DFT results

polar o-HfO2 with 3.12% of the cations replaced by Ba and 1.56% of the O sites left vacant as compensation, coherently strained (001) film, -3% biaxial, disorder represented by one Hf31BaO63 quasirandom cell, single ferroelectric domain, 1-axis long, 3-axis parallel to the fluorite-referenced polarization
functional: LDA
remark: not checked against measurements
e31: -0.60 C/m2
e32: -1.72 C/m2
e15: 0.06 C/m2
e24: 0.80 C/m2

HfO2 (Pca2₁) doped with Ce at 6.25% of the cation sublattice, coherently strained (001) film, -3% biaxial, disorder represented by one Hf30Ce2O64 quasirandom cell, single ferroelectric domain, 1-axis long, 3-axis parallel to the fluorite-referenced polarization
functional: r²SCAN+rVV10
remark: not checked against measurements
e31: -0.66 C/m2
e32: -1.57 C/m2
e15: 0.07 C/m2
e24: 0.86 C/m2

(Li, Nb)-codoped w-GaN with Li on 12.5% and Nb on 12.5% of cation sites, unstressed single-domain crystal, disorder represented by a single Ga36Li6Nb6N48 quasirandom cell
functional: r²SCAN+rVV10
remark: not checked against measurements; the gap is narrow, which makes responses unsure
e31: -0.60 C/m2
e15: -0.20 C/m2
effective piezoelectric stress coefficient e31,f of a clamped film: -0.56 C/m2

Sn-substituted wurtzite Zn0.67Mg0.33O (cation-site fraction 4.17%) with compensating cation vacancies (cation-site fraction 4.17%), unstressed single-domain crystal, disorder represented by a single Zn28Mg16Sn2O48 quasirandom cell
functional: LDA
remark: not checked against measurements
e31: -0.47 C/m2
e15: -0.40 C/m2
effective piezoelectric stress coefficient e31,f of a clamped film: -2.04 C/m2

charge-compensated Y/Si co-doped polar orthorhombic ZrO2 (Pca2_1) with Y on 6.25% and Si on 3.12% of cation sites and vacancies on 1.56% of O sites, 0 GPa, Zr29Y2SiO63 quasirandom supercell, single configuration, single domain, 1-axis on the long axis, 3-axis on the polarization vector as defined from cubic fluorite
functional: r²SCAN
remark: not checked against measurements
e31: -0.79 C/m2
e32: -1.13 C/m2
e15: 0.02 C/m2
e24: 0.81 C/m2

polar o-Hf0.5Zr0.5O2 with 12.5% of the cations replaced by Gd and 3.12% of the O sites left vacant as compensation, coherently strained (111) film, +2% biaxial, disorder represented by one Hf14Zr14Gd4O62 quasirandom cell, single ferroelectric domain, 1-axis long, 3-axis parallel to the fluorite-referenced polarization
functional: r²SCAN+rVV10
remark: not checked against measurements; the polar phase is strongly distorted
e31: -0.79 C/m2
e32: -1.54 C/m2
e15: 0.01 C/m2
e24: 0.99 C/m2

polar o-HfO2 with 18.8% of the cations replaced by Er and 4.69% of the O sites left vacant as compensation, 0 GPa, Hf26Er6O61 quasirandom supercell, single configuration, single domain, 1-axis on the long axis, 3-axis on the polarization vector as defined from cubic fluorite
functional: r²SCAN
remark: not checked against measurements; the polar phase is strongly distorted
e31: 0.35 C/m2
e32: -0.14 C/m2
e15: 0.25 C/m2
e24: 0.69 C/m2

polar o-ZrO2 with 12.5% of the cations replaced by Sc and 3.12% of the O sites left vacant as compensation, 0 GPa, Zr28Sc4O62 quasirandom supercell, single configuration, single domain, 1-axis on the long axis, 3-axis on the polarization vector as defined from cubic fluorite
functional: PBEsol
remark: not checked against measurements
e31: 1.57 C/m2
e32: -1.45 C/m2
e15: 0.08 C/m2
e24: 0.92 C/m2

Hf0.5Zr0.5O2 (Pca2₁) doped with Ge at 6.25% of the cation sublattice, coherently strained (001) film, -3% biaxial, disorder represented by one Hf15Zr15Ge2O64 quasirandom cell, single ferroelectric domain, 1-axis long, 3-axis parallel to the fluorite-referenced polarization
functional: r²SCAN
remark: not checked against measurements
e31: -0.91 C/m2
e32: -1.67 C/m2
e15: -0.05 C/m2
e24: 0.75 C/m2

wurtzite GaN containing 8.33 at.% boron relative to total cations, (0001) film, εxx = εyy = -3%, single SQS cell (Ga44B4N48), single ferroelectric domain
functional: r²SCAN+rVV10
remark: not checked against measurements
e31: -0.71 C/m2
e15: -0.46 C/m2
effective piezoelectric stress coefficient e31,f of a clamped film: -0.72 C/m2

(Ca, Ta)-codoped w-AlN with Ca on 33.3% and Ta on 16.7% of cation sites, unstressed single-domain crystal, disorder represented by a single Al24Ca16Ta8N48 quasirandom cell
functional: HSE06
remark: not checked against measurements
e31: -0.33 C/m2
e15: -0.27 C/m2
effective piezoelectric stress coefficient e31,f of a clamped film: -1.71 C/m2

Sc-substituted wurtzite Zn0.67Mg0.33O (cation-site fraction 4.17%) with compensating cation vacancies (cation-site fraction 2.08%), unstressed single-domain crystal, disorder represented by a single Zn29Mg16Sc2O48 quasirandom cell
functional: r²SCAN+rVV10
remark: not checked against measurements
e31: -0.58 C/m2
e15: -0.42 C/m2
effective piezoelectric stress coefficient e31,f of a clamped film: -1.84 C/m2

polar o-Hf0.5Zr0.5O2 with 12.5% of the cations replaced by La and 3.12% of the O sites left vacant as compensation, coherently strained (111) film, 0% biaxial, disorder represented by one Hf14Zr14La4O62 quasirandom cell, single ferroelectric domain, 1-axis long, 3-axis parallel to the fluorite-referenced polarization
functional: r²SCAN
remark: not checked against measurements
e31: -1.51 C/m2
e32: -1.57 C/m2
e15: 0.01 C/m2
e24: 0.55 C/m2

polar o-Hf0.5Zr0.5O2 with 3.12% of the cations replaced by Ba and 1.56% of the O sites left vacant as compensation, coherently strained (001) film, -3% biaxial, disorder represented by one Zr16Hf15BaO63 quasirandom cell, single ferroelectric domain, 1-axis long, 3-axis parallel to the fluorite-referenced polarization
functional: PBEsol
remark: not checked against measurements
e31: -0.58 C/m2
e32: -1.91 C/m2
e15: 0.02 C/m2
e24: 0.83 C/m2

(Mg, V)-codoped w-AlN with Mg on 33.3% and V on 16.7% of cation sites, unstressed single-domain crystal, disorder represented by a single Al24Mg16V8N48 quasirandom cell
functional: r²SCAN+rVV10
remark: not checked against measurements
e31: -0.51 C/m2
e15: -0.15 C/m2
effective piezoelectric stress coefficient e31,f of a clamped film: -1.70 C/m2

Hf0.5Zr0.5O2 (Pca2₁) doped with Ce at 25% of the cation sublattice, 0 GPa, Hf12Zr12Ce8O64 quasirandom supercell, single configuration, single domain, 1-axis on the long axis, 3-axis on the polarization vector as defined from cubic fluorite
functional: LDA
remark: not checked against measurements; the polar phase is strongly distorted
e31: 0.66 C/m2
e32: -0.33 C/m2
e15: 0.14 C/m2
e24: 0.89 C/m2

charge-compensated Y/Ce co-doped polar orthorhombic Hf0.5Zr0.5O2 (Pca2_1) with Y on 12.5% and Ce on 6.25% of cation sites and vacancies on 3.12% of O sites, 0 GPa, Hf13Zr13Y4Ce2O62 quasirandom supercell, single configuration, single domain, 1-axis on the long axis, 3-axis on the polarization vector as defined from cubic fluorite
functional: r²SCAN
remark: not checked against measurements; the polar phase is strongly distorted; a more distorted form of the stress-free polar phase is lower
e31: 0.10 C/m2
e32: -0.45 C/m2
e15: 0.11 C/m2
e24: 0.83 C/m2

polar o-HfO2 with 3.12% of the cations replaced by Ca and 1.56% of the O sites left vacant as compensation, coherently strained (001) film, -3% biaxial, disorder represented by one Hf31CaO63 quasirandom cell, single ferroelectric domain, 1-axis long, 3-axis parallel to the fluorite-referenced polarization
functional: r²SCAN
remark: not checked against measurements
e31: -0.55 C/m2
e32: -1.56 C/m2
e15: 0.04 C/m2
e24: 0.77 C/m2

wurtzite GaN containing 20.8 at.% boron relative to total cations, unstressed single-domain crystal, disorder represented by a single Ga38B10N48 quasirandom cell
functional: LDA
remark: not checked against measurements
e31: -0.44 C/m2
e15: -0.30 C/m2
effective piezoelectric stress coefficient e31,f of a clamped film: -0.23 C/m2

(Ca, Si)-codoped w-AlN with Ca on 25% and Si on 25% of cation sites, unstressed single-domain crystal, disorder represented by a single Al24Ca12Si12N48 quasirandom cell
functional: HSE06
remark: not checked against measurements
e31: -0.52 C/m2
e15: -0.20 C/m2
effective piezoelectric stress coefficient e31,f of a clamped film: -0.91 C/m2

polar orthorhombic (Pca21) Hf0.5Zr0.5O2 with Ti on 6.25% of the cation sites, (001) film at -3% biaxial strain, one quasi-random Hf15Zr15Ti2O64 cell, single domain, axis 1 the long one and 3 along the polarization as counted from fluorite
functional: LDA
remark: not checked against measurements
e31: -0.57 C/m2
e32: -1.85 C/m2
e15: 0.04 C/m2
e24: 1.01 C/m2

polar orthorhombic (Pca21) ZrO2, (001) film at -3% biaxial strain, single domain, axis 1 the long one and 3 along the polarization as counted from fluorite
functional: LDA
remark: not checked against measurements
e31: -0.46 C/m2
e32: -2.04 C/m2
e15: 0.04 C/m2
e24: 0.97 C/m2

polar o-ZrO2 with 9.38% of the cations replaced by Ca and 4.69% of the O sites left vacant as compensation, 0 GPa, Zr29Ca3O61 quasirandom supercell, single configuration, single domain, 1-axis on the long axis, 3-axis on the polarization vector as defined from cubic fluorite
functional: HSE06
remark: not checked against measurements; the polar phase is strongly distorted
e31: 4.35 C/m2
e32: 0.35 C/m2
e15: 0.34 C/m2
e24: 1.10 C/m2

HfO2 (Pca2₁) doped with Ti at 12.5% of the cation sublattice, 0 GPa, Hf28Ti4O64 quasirandom supercell, single configuration, single domain, 1-axis on the long axis, 3-axis on the polarization vector as defined from cubic fluorite
functional: HSE06
remark: not checked against measurements
e31: -4.90 C/m2
e32: -2.79 C/m2
e15: -0.74 C/m2
e24: 0.41 C/m2

wurtzite GaN containing 4.17 at.% antimony relative to total cations, unstressed single-domain crystal, disorder represented by a single Ga46Sb2N48 quasirandom cell
functional: r²SCAN
remark: not checked against measurements
e31: -0.32 C/m2
e15: -0.23 C/m2
effective piezoelectric stress coefficient e31,f of a clamped film: -0.37 C/m2

polar o-Hf0.5Zr0.5O2 with 12.5% of the cations replaced by Yb and 3.12% of the O sites left vacant as compensation, 0 GPa, Hf14Zr14Yb4O62 quasirandom supercell, single configuration, single domain, 1-axis on the long axis, 3-axis on the polarization vector as defined from cubic fluorite
functional: r²SCAN+rVV10
remark: not checked against measurements
e31: 0.12 C/m2
e32: -1.12 C/m2
e15: 0.23 C/m2
e24: 0.76 C/m2

Ti-substituted wurtzite Al0.75Sc0.25N (cation-site fraction 12.5%) with compensating cation vacancies (cation-site fraction 4.17%), unstressed single-domain crystal, disorder represented by a single Al28Sc12Ti6N48 quasirandom cell
functional: LDA
remark: not checked against measurements
e31: -1.18 C/m2
e15: -0.12 C/m2
effective piezoelectric stress coefficient e31,f of a clamped film: -8.66 C/m2

wurtzite AlN with a Sc cation site fraction of 50% and every dopant column along c fully occupied, Al24Sc24N48 supercell, zero stress, monodomain
functional: r²SCAN
e31: -0.83 C/m2
e15: -0.16 C/m2
effective piezoelectric stress coefficient e31,f of a clamped film: -3.94 C/m2

Pca2_1 Hf0.5Zr0.5O2:W with 12.5% W and 6.25% charge-compensating vacancies, both on the cation sublattice, 0 GPa, Zr14Hf12W4O64 quasirandom supercell, single configuration, single domain, 1-axis on the long axis, 3-axis on the polarization vector as defined from cubic fluorite
functional: r²SCAN
remark: not checked against measurements; the polar phase is strongly distorted
e31: -1.94 C/m2
e32: -0.99 C/m2
e15: -0.38 C/m2
e24: 0.13 C/m2

Hf0.5Zr0.5O2 (Pca2₁) doped with Si at 9.38% of the cation sublattice, 0 GPa, Zr15Hf14Si3O64 quasirandom supercell, single configuration, single domain, 1-axis on the long axis, 3-axis on the polarization vector as defined from cubic fluorite
functional: PBEsol
remark: not checked against measurements
e31: -2.73 C/m2
e32: -2.17 C/m2
e15: -0.63 C/m2
e24: 1.04 C/m2

wurtzite AlN containing 33.3 at.% lanthanum relative to total cations, (0001) film, εxx = εyy = -3%, single SQS cell (Al32La16N48), single ferroelectric domain
functional: r²SCAN+rVV10
remark: not checked against measurements
e31: -0.91 C/m2
e15: -0.93 C/m2
effective piezoelectric stress coefficient e31,f of a clamped film: -1.06 C/m2

polar o-Hf0.5Zr0.5O2 with 6.25% of the cations replaced by Sc and 1.56% of the O sites left vacant as compensation, coherently strained (001) film, -2% biaxial, disorder represented by one Hf15Zr15Sc2O63 quasirandom cell, single ferroelectric domain, 1-axis long, 3-axis parallel to the fluorite-referenced polarization
functional: r²SCAN+rVV10
remark: not checked against measurements
e31: -0.57 C/m2
e32: -1.60 C/m2
e15: 0.00 C/m2
e24: 0.81 C/m2